First-principles data

Compound & Space group & Theory & Result \\
\hline
FeMnSc & Imma & r²SCAN & Sc-3d N(EF) per eV per Sc atom 0.88; Mn-3d N(EF) per eV per Mn atom 0.77; Fe-3d N(EF) per eV per Fe atom 0.83 \\
Ir₃Nb & P6₃/mmc & r²SCAN & Nb-4d N(EF) per eV per Nb atom 0.15; Ir-5d N(EF) per eV per Ir atom 0.36 \\
Bi2Ru2O7 & Fd-3m & r²SCAN & Bi-6s N(EF) per eV per Bi atom 0.013; Bi-6p N(EF) per eV per Bi atom 0.083; Ru-4d N(EF) per eV per Ru atom 0.93; O-2p N(EF) per eV per O atom 0.080 \\
Ca₆PtRh & Amm2 & r²SCAN+rVV10 & Ca-3d N(EF) per eV per Ca atom 0.40; Rh-4d N(EF) per eV per Rh atom 0.25; Pt-5d N(EF) per eV per Pt atom 0.081 \\